{"compound": "Be2Hg4TeSe5", "space_group": "Cm, No. 8", "system": "(001) in-plane biaxial strain of -4.5%, no out-of-plane cell relaxation", "method": "r2SCAN", "elastic strain energy [meV atom⁻¹]": 45.76, "average in-plane stress (σxx + σyy)/2 (tensile > 0) [GPa]": -6.946}
{"compound": "NaLuRuH6", "space_group": "F-43m, No. 216", "system": "shear strain of +2.25% between the [110] and [001] directions", "method": "SevenNet-l3i5+D3(BJ) (machine-learned potential)", "elastic strain energy [meV atom⁻¹]": 0.375, "shear stress τ [GPa]": 0.598}
{"compound": "wurtzite GaP", "space_group": "P63mc", "system": "+1.2% biaxial strain in the (10-10) plane", "method": "r2SCAN", "elastic strain energy [meV atom⁻¹]": 3.387, "average in-plane stress (σxx + σyy)/2 (tensile > 0) [GPa]": 2.319}
{"compound": "B4P3N", "space_group": "Imm2, No. 44", "system": "(010) in-plane biaxial strain of +3%, no out-of-plane cell relaxation", "method": "LDA", "elastic strain energy [meV atom⁻¹]": 44.56, "average in-plane stress (σxx + σyy)/2 (tensile > 0) [GPa]": 15.95}